DFT results

Ti₃AuAl₂ (P4/mmm) / DFT-r2SCAN / formation energy per atom -0.45 eV per atom
MnSc₂UO₈ (Cmmm) / r²SCAN+U / formation energy per atom -3.12 eV per atom
Pa₂Am₄O₁₁ (C2) / DFT-r2SCAN / formation energy per atom -3.58 eV per atom
Zr4GeC2 (Cmcm) / DFT-r2SCAN / formation energy per atom -0.91 eV per atom
V11Fe (Immm) / DFT-r2SCAN / formation energy per atom -0.03 eV per atom
Ca3Pd2Zn4 (C2/m) / DFT-r2SCAN / formation energy per atom -0.47 eV per atom
Li2ZnGeSe4 (Pc) / DFT-r2SCAN / formation energy per atom -0.91 eV per atom
RbNiNpS4 (P21/m) / DFT-r2SCAN / formation energy per atom -1.23 eV per atom
Ba3In9Bi2 (Immm) / DFT-r2SCAN / formation energy per atom -0.48 eV per atom
Co₆ZnIn₅ (Cmmm) / DFT-r2SCAN / formation energy per atom 0.17 eV per atom
LiTl₅Br₆ (C2/m) / r²SCAN+rVV10 / formation energy per atom -1.04 eV per atom
RbCuMnS₂ (I4̄m2) / DFT-r2SCAN / formation energy per atom -1.04 eV per atom
Hf₄ZrN₆ (Cmcm) / DFT-r2SCAN / formation energy per atom -1.88 eV per atom
Sc₄Ru₂PdCu (R3̄m) / DFT-r2SCAN / formation energy per atom -0.64 eV per atom
Sr₂HfRuO₆ (Fm3̄m) / DFT-r2SCAN / formation energy per atom -2.83 eV per atom
Ba₂AuIn (P4/mmm) / DFT-r2SCAN / formation energy per atom -0.60 eV per atom
Sc₆Cu₂Au (Immm) / DFT-r2SCAN / formation energy per atom -0.32 eV per atom
Li₃Pa₂TiSe₆ (C2/m) / DFT-r2SCAN / formation energy per atom -1.49 eV per atom
MgAg₂Sn (P4/mmm) / DFT-r2SCAN / formation energy per atom -0.08 eV per atom
CaNpVO₆ (C2/c) / DFT-r2SCAN / formation energy per atom -3.06 eV per atom
CaRh2Sn (P4/mmm) / DFT-r2SCAN / formation energy per atom -0.56 eV per atom
Rb₂NiRhF₆ (I4/mmm) / r²SCAN+U / formation energy per atom -2.36 eV per atom
CrNi7As2Te2 (I4/mmm) / DFT-r2SCAN / formation energy per atom -0.12 eV per atom
La₄Au₃Sn (Pmm2) / DFT-r2SCAN / formation energy per atom -0.87 eV per atom
Na5AlS4 (P21/m) / DFT-r2SCAN / formation energy per atom -1.37 eV per atom
Mg₃PdPt₂Ga₃ (P6̄2m) / DFT-r2SCAN / formation energy per atom -0.69 eV per atom
Y₂RuAg (P4/mmm) / DFT-r2SCAN / formation energy per atom -0.31 eV per atom
LiTlHg₂S₄ (I4̄2m) / r²SCAN+rVV10 / formation energy per atom -0.48 eV per atom
Li₇SbAs₄ (C2/c) / DFT-r2SCAN / formation energy per atom -0.66 eV per atom
CoV₂Te₆ (C2/m) / r²SCAN+rVV10 / formation energy per atom -0.34 eV per atom
RbCd2ScBr8 (C2/m) / r²SCAN+rVV10 / formation energy per atom -1.44 eV per atom
Ca₃Pt₂Ge₄ (C2/m) / DFT-r2SCAN / formation energy per atom -0.84 eV per atom